DFT results

## B3-type AlN with cation-site occupancies of 12.5% Be and 12.5% Si, zero stress, one Al36Be6Si6N48 special quasirandom structure (SQS)
r²SCAN+rVV10 results
effective coordination number of Al: 4.0
average first-shell bond length of Al: 1.879 Å
effective coordination number of Si: 3.9
average first-shell bond length of Si: 1.765 Å
effective coordination number of Be: 3.8
average first-shell bond length of Be: 1.808 Å

## RuO2 on C-precovered Ru(0001) (3.9 C/nm²), slab cell with a surface area of 1.02 nm²
r²SCAN+rVV10//rev-vdW-DF2 results
remark: the same calculation in rev-vdW-DF2 missed its lab check on clean surfaces; the search may have missed a lower arrangement of the layer
adsorption energy ΔE_ads (exothermic negative): -4.98 eV
adsorption energy penalty vs. the clean surface (positive = weaker binding): 0.53 eV